Compound & Symmetry & Functional & Average volume per atom [Å³ per atom] \\
\hline
NaPbLaF6 & P3 & r2SCAN+rVV10 & 14.2 \\
Al$_2$MgAs$_2$Se$_4$ & P$\bar{3}$m1, trigonal & optB86b-vdW & 24.5 \\